DFT results

Within rev-vdW-DF2, an N,N'-dimethylacetamidinate (Me-amd) adlayer on Al/Sc-terminated Al<sub>3</sub>Sc(111) (2.03 nm² cell, Me-amd: N,N'-dimethylacetamidinate) (remark: not checked against measurements) is found to have a mean formation energy per adsorbate (3.4 per nm², against CH4(g), NH3(g) and H2(g)) of 3.14 eV and a mean formation energy per adsorbate (3.9 per nm², against CH4(g), NH3(g) and H2(g)) of 3.48 eV. Within optB88-vdW//rev-vdW-DF2, an adlayer of Me-amd on Ni/Si-terminated NiSi(111) (1.54 nm² cell, Me-amd: N,N'-dimethylacetamidinate) (remark: not checked against measurements) is found to have a mean formation energy per adsorbate (0.6 per nm², against CH4(g), NH3(g) and H2(g)) of 2.22 eV, a mean formation energy per adsorbate (1.3 per nm², against CH4(g), NH3(g) and H2(g)) of 2.28 eV, a mean formation energy per adsorbate (1.9 per nm², against CH4(g), NH3(g) and H2(g)) of 2.30 eV, a mean formation energy per adsorbate (2.6 per nm², against CH4(g), NH3(g) and H2(g)) of 2.34 eV, a mean formation energy per adsorbate (3.2 per nm², against CH4(g), NH3(g) and H2(g)) of 2.70 eV and a mean formation energy per adsorbate (3.9 per nm², against CH4(g), NH3(g) and H2(g)) of 3.01 eV.